A (010) slab of InZn₂Y₈ (C2/m) (slab thickness = 7.7 Å) was studied in LDA, where its computed energy gap equals 0.00 eV.
A (001) slab of Ga₂NiBa (Cmcm) (slab thickness = 14.1 Å) was studied in HSE06, where its computed energy gap equals 0.00 eV.
Y4BSe2S (Cmmm) was studied in HSE06, where its computed energy gap equals 0.00 eV.
Within optB88-vdW, HfIn₂Cl₂Br₄ (C2/m) is found to have a computed energy gap of 2.83 eV.
Within HISS, a (100) film of Ni₂Si (~8 Å thick) is found to have a computed energy gap of 0.00 eV.
Within HSE12, the (100) surface of La4InTe3 (I4/mmm) (9.6 Å film) is found to have a computed energy gap of 0.00 eV.
A (100) slab of BiNb₅ (Cmmm) (slab thickness = 6.9 Å) was studied in HSE06, where its computed energy gap equals 0.00 eV.
Within HSEsol, Ni₂Pd₂TiZr₂As₄ (Pm) is found to have a computed energy gap of 0.00 eV.
Within HISS, cubic Mg₂Ge is found to have a computed energy gap of 0.69 eV. Experiment gives it a band gap of 0.53 eV (300 K, indirect).
MgBi2Te4 (R-3m) was studied in HISS, where its computed energy gap equals 1.35 eV.
Within HSE06, Zn₃CdMgTe₅ (Imm2) is found to have a computed energy gap of 2.11 eV.
Lu2SnTe (I-42d) was studied in HISS+SOC, where its computed energy gap equals 0.93 eV.
Ti2F3I3 (Amm2) was studied in LDA, where its computed energy gap equals 0.25 eV.
The (010) surface of Ge4S2SeTe (P21/m) (9.8 Å film) was studied in HSE06, where its computed energy gap equals 0.87 eV.
A sheet of VZr₂Se₆ (R3̄) (2-layer-thick film) was studied in HISS (remark: doubtful), where its computed energy gap equals 0.33 eV.
Within HSE06, Pb₅SnO₈ (P2/m) is found to have a computed energy gap of 1.75 eV.
Within HSE03, the (11-20) surface of ScSH (P-6m2) (6.9 Å film) is found to have a computed energy gap of 2.22 eV.
Sb₈Se₃ (C2/m) was studied in HSEsol, where its computed energy gap equals 0.00 eV.
Sn₂NbSe₃S₃ (Cm) was studied in r²SCAN+D3(BJ)-ATM, where its computed energy gap equals 0.00 eV.
Within HSE06, Hf₂YCa₃As₆ (C2/m) is found to have a computed energy gap of 0.00 eV.
Within vdW-DF3-opt2, the (100) surface of Ba4GaO (Pmn21) (10.6 Å film) is found to have a computed energy gap of 0.00 eV.
Within HSE06, a (001) slab of RhTi (Cmcm) (slab thickness = 8.5 Å) is found to have a computed energy gap of 0.00 eV. When bulk RhTi (phase not stated) is measured, the band gap is 0 eV (a metal, no gap).
A (001) slab of HfAg₂BaSe₄ (I222) (slab thickness = 4.2 Å) was studied in PBEsol, where its computed energy gap equals 2.41 eV.
Within HSE06, the (10-11) surface of Ag4Sn2Se5 (R-3m) (3.6 Å film) is found to have a computed energy gap of 0.00 eV.